DFT results

Crystal  Symmetry  Case  Method  Remark  Result
orthorhombic GeSi₃O₈  Immm  -0.75% biaxial strain in the (001) plane  LDA  -  theoretical energy gap 3.93 eV
HgZn2Te3  P63mc  -  Stillinger-Weber (force field)  -  GH 18.15 GPa; Young's modulus (Voigt–Reuss–Hill average) 48.48 GPa; c11 79.13 GPa; c12 38.75 GPa; c13 33.67 GPa; c33 72.93 GPa
tetragonal W₆Ta  I4/mmm  +1.5% biaxial strain in the (001) plane, other dimensions held  PBE  doubtful  density of states within about 0.2 eV of the Fermi energy 0.360 states/eV per atom
TaVN2  P-6  +1% biaxial strain in the (0001) plane  PBE  -  out-of-plane strain normal to (0001) -0.423 %